SrHfWO6 [P-31c] by r2SCAN → quadrupole coupling size (Hf) 714 MHz, highest NQR line (Hf) 153 MHz, field gradient Vzz (W) 0.159 ×10²¹ V/m², field gradient's asymmetry (W) 0.00, field gradient Vzz (O) 1.32 ×10²¹ V/m², field gradient's asymmetry (O) 0.98
Sc6RuSb2 [P-62m] by r2SCAN → quadrupole coupling size (Sb) 10.6 MHz, highest NQR line (Sb) 3.15 MHz
BaBiCuSe3 [P21/m] by r2SCAN+rVV10 → quadrupole coupling size (Bi) 116 MHz, highest NQR line (Bi) 19.3 MHz, field gradient Vzz (Cu) 1.74 ×10²¹ V/m², field gradient's asymmetry (Cu) 0.10, quadrupole coupling size (Cu) 9.27 MHz, highest NQR line (Cu) 4.64 MHz
BaInSn6 [Amm2] by r2SCAN → quadrupole coupling size (In) 82.9 MHz, highest NQR line (In) 13.3 MHz
V6NiPd [Pm-3] by r2SCAN → quadrupole coupling size (Ni) 1.38 MHz, highest NQR line (Ni) 0.723 MHz, field gradient Vzz (Pd) 0.22 ×10²¹ V/m², field gradient's asymmetry (Pd) 0.28, quadrupole coupling size (Pd) 3.59 MHz, highest NQR line (Pd) 1.06 MHz
Y10In3As3 [P-62m] by r2SCAN → quadrupole coupling size (As) 38.0 MHz, highest NQR line (As) 19.6 MHz
K3Mg2ZnF9 [P-3m1] by r2SCAN → quadrupole coupling size (Zn) 0.388 MHz, highest NQR line (Zn) 0.116 MHz
NbMoCo6 [Pmm2] by r2SCAN → quadrupole coupling size (Mo) 0.638 MHz, highest NQR line (Mo) 0.176 MHz
Sr2MgAg4Al3 [P-4m2] by r2SCAN → quadrupole coupling size (Mg) 3.78 MHz, highest NQR line (Mg) 1.13 MHz
C19H15ClN2O [P-1] by r2SCAN+rVV10 → quadrupole coupling size (Cl) 69.2 MHz, highest NQR line (Cl) 34.6 MHz
LiInMo3O8 [P3m1] by r2SCAN+U → quadrupole coupling size (In) 84.3 MHz, highest NQR line (In) 14.1 MHz, field gradient Vzz (Mo) -11.4 ×10²¹ V/m², field gradient's asymmetry (Mo) 0.37, quadrupole coupling size (Mo) 6.05 MHz, highest NQR line (Mo) 1.77 MHz
Zn2Mn(PO4)2 [P-1] by r2SCAN+U → quadrupole coupling size (Mn) 107 MHz, highest NQR line (Mn) 31.3 MHz, field gradient Vzz (P) -1.45 ×10²¹ V/m², field gradient's asymmetry (P) 0.51
Sc3CuGa3Ge2 [P-62m] by r2SCAN → quadrupole coupling size (Cu) 12.2 MHz, highest NQR line (Cu) 6.10 MHz, field gradient Vzz (Ga) -4.30 ×10²¹ V/m², field gradient's asymmetry (Ga) 0.41, quadrupole coupling size (Ga) 17.8 MHz, highest NQR line (Ga) 9.13 MHz
Cs3RbCu2F9 [P-3m1] by r2SCAN → quadrupole coupling size (Cu) 71.1 MHz, highest NQR line (Cu) 35.6 MHz
CsLiSrCl4 [P21/m] by r2SCAN+rVV10 → quadrupole coupling size (Li) 0.035 MHz, highest NQR line (Li) 0.017 MHz, field gradient Vzz (Sr) 4.29 ×10²¹ V/m², field gradient's asymmetry (Sr) 0.84, quadrupole coupling size (Sr) 31.6 MHz, highest NQR line (Sr) 4.95 MHz
LiScCr2O8 [I-4m2] by r2SCAN → quadrupole coupling size (Sc) 14.3 MHz, highest NQR line (Sc) 3.06 MHz